Calculated properties

With DFT (r2SCAN), we obtain for Pt2ZrIn (Fm-3m) (r2SCAN structure) (remark: the lattice has imaginary phonons at 295 K in one or more functionals) a product ρλ of resistivity and mean free path (constant mean free path) of 9.98 ×10⁻¹⁶ Ω m².
With transition-state theory on r2SCAN+rVV10, we obtain for the reaction Ru(tmm)(CO)3 → Ru(tmm)(CO)2* + CO* (Ru(tmm)(CO)3 = tricarbonyl(trimethylenemethane)ruthenium) at a full inhibitor layer of (dimethylamino)trimethylsilane (bound by SiMe3(NMe2) → SiC5H14N* + ½ H2; 0.9 per nm²) on bare NiSi(010), in the setting Pnma, whose b is the shortest axis (1.13 nm² cell, gas at 10 Pa) (remark: not checked against measurements; the slab has a lower form; with estimated vibrations) a Arrhenius activation energy of the reaction from the adsorbed state (250 °C) of 0.29 eV, a log10 of the prefactor of the reaction from the adsorbed state in s⁻¹ (250 °C) of 13.1, a log10 of the rate constant of the reaction from the adsorbed state in s⁻¹ (250 °C) of 10.3, a log10 of the reverse rate constant in s⁻¹ (250 °C) of 3.2 and a log10 of the forward rate per site in s⁻¹, ignoring the reverse reaction (250 °C) of 4.2.
Calculations on a Si atom (in C3H8Si; bonded to 3 C, and to N of the surface) of reacted SiMe3Cl (split into C3H8Si (on N and Si), H (on N) and Cl (on Si)) on bare β-Si3N4 (0001) surface (coverage 0.67 per nm²) with HSE06 ΔSCF on r2SCAN+rVV10 geometries (remark: its lab check passed, but had no case like this; the surface is metastable, as it has a lower form; other products may be lower) yield a core-level Si 2p3/2 binding energy (from the vacuum level of the adsorbate-free surface, calibrated to one measured line) of 106.13 eV and a core-level Si 2p3/2 binding-energy shift (relative to the substrate's own line) of -0.68 eV.
With binary-encounter-Bethe (BEB) theory on Hartree-Fock orbitals with an ωB97M-V threshold, we obtain for gaseous SnHF (name: fluorohydridotin) (remark: not checked against measurements) an electron-impact ionization rate coefficient (Maxwellian electrons, kT = 2 eV) of 2.4e-16 m³/s, an electron-impact ionization rate coefficient (Maxwellian electrons, kT = 3 eV) of 1.6e-15 m³/s, an electron-impact ionization rate coefficient (Maxwellian electrons, kT = 5 eV) of 9.1e-15 m³/s and an electron-impact ionization rate coefficient (Maxwellian electrons, kT = 10 eV) of 4.1e-14 m³/s.
Calculations on Hf(MeCp)2Me(OMe) adsorbed on Ru(0001), with a quarter layer of O in hcp hollows (2×2) (coverage 0.57 per nm², intact) with rev-vdW-DF2 (remark: at best metastable, as a reacted form is lower in r2SCAN+rVV10) yield a shortest bond from adsorbate Hf to surface O of 2.22 Å.
Calculations on the gas-phase dissociation InHF2⁻ → InHF⁻ + F with ωB97M-V//ωB97X-D3(BJ) (remark: not checked against measurements) yield a dissociation energy at 0 K of 4.29 eV.
Calculations on polar orthorhombic (Pca21) ZrO2 with Y on 6.25% of the cation sites and Ta on 6.25% of the cation sites (clamped to the polar phase's (001) plane at +2% biaxial strain, in its own lowest orientation, one quasi-random Zr28Y2Ta2O64 cell) with r2SCAN+rVV10 yield a mean Bader charge of Y of 2.26 e, a mean Bader charge of Zr of 2.69 e, a mean Bader charge of Ta of 3.03 e and a mean Bader charge of O of -1.34 e.
With RPBE//rev-vdW-DF2, we obtain for cyclo[CCHCHCHCHCH]* + O* → cyclo[CCCHCHCHCH]* + OH* on Mo(321) (remark: not checked against measurements) a reaction energy (each species adsorbed separately) of 0.07 eV.
Calculations on gaseous NiI2 (name: nickel diiodide) with ωB97X-D3(BJ) yield a Ni-I distance (center to ligand) of 2.377 Å and a I-Ni-I angle of 180 degrees.
With RPBE, we obtain for Si substituting for Ni at the coincidence interface of Pnma NiSi(010) with Ta-terminated WC-type TaN(0001) (one antisite atom per 1.42 nm², matched at 5:19 surface cells, rotated by 7.4°, TaN strained by 3.5% and -3%) (remark: not checked against measurements; an idealized interface, with no sites tried inside the TaN) a segregation energy from a substitutional site in bulk NiSi (negative if bound) (most stable site) of -2.13 eV.
With DFT (r2SCAN), we obtain for an O atom (bonded to 3 Ga; 2.86 Å from the defect) at interstitial H (charge -1; as a hydroxyl; nearest metals Ga at 2.3 Å, Zn at 2.8 Å, Ga at 3.0 Å, Ga at 3.1 Å and Ga at 3.1 Å) in amorphous oxide of Ga and Zn in the atomic ratio 5:1 (remark: not checked against measurements; a learned potential made the glass; metals trap two of the electrons, and in HSE06 such forms are almost never as stable as charge +1; without the cell's charged background, about 0.2 eV higher per unit of positive charge; with the core hole its sign may differ) an initial-state O 1s binding-energy shift (relative to its element's mean in the defect-free film) of -0.43 eV and an initial-state O 1s binding-energy shift (relative to the same atom without the defect) of -0.21 eV.
With ωB97M-V//ωB97X-D3(BJ), we obtain for the gas-phase ion-pair formation e⁻ + Ru(CO)(PMe3) → Ru(CO)⁻ + PMe3⁺ + e⁻ (remark: not checked against measurements; a ground state's spin is unsure) a thermochemical threshold energy at 0 K of 8.44 eV.
With PBE0-D3(BJ)//ωB97X-D3(BJ), we obtain for electron-impact cracking of HCHO gas to CH2⁺ + O + 2e⁻ (remark: not checked against measurements) a thermochemical threshold energy at 0 K of 17.96 eV.
Calculations on an O atom (bonded to 1 In and 2 Ga; 3.05 Å from the defect) at an O vacancy holding one H (charge +1; as H on metal; the missing O was bonded to 1 In, 1 Ga and 2 Zn; nearest metals Zn at 1.6 Å, In at 2.2 Å, Zn at 2.6 Å, Ga at 3.1 Å and In at 3.4 Å) in a-InGaZnO4 (cooling rate 270 K/ps) with HSE06 on r2SCAN geometries (remark: such values missed their lab check; a learned potential made the glass; includes a lasting rearrangement of the glass) yield a quadrupole coupling C_Q of ¹⁷O of 5.01 MHz.
With r2SCAN+rVV10//rev-vdW-DF2, we obtain for the reaction Al(CH3)3* → Al(CH3)2* + CH3* on Al-terminated θ-CuAl2(001) precovered with 1.6 dmap per nm² (1.83 nm² cell, dmap: 1-dimethylamino-2-propoxide) (remark: the same calculation in rev-vdW-DF2 missed its lab check on clean surfaces' barriers; the layer rearranges into a higher form than its reference, and a lower one may exist; the clean surface's cell may differ in width) an energy of the transition state less that on the clean surface, both relative to the gas of 0.27 eV.
With HSE06 on r2SCAN+rVV10 geometries, we obtain for a free-standing (001) slab of tetragonal (P42/nmc) HfO2 with 2 cation layers (indexed on a 3.6 × 3.6 × 5.2 Å cell, with 2 H2O taken up on each face per 25 Å² cell) (remark: not checked against measurements) an energy of the crystal that it was cut from relative to the bulk monoclinic (P21/c) phase of 154.7 meV per cation.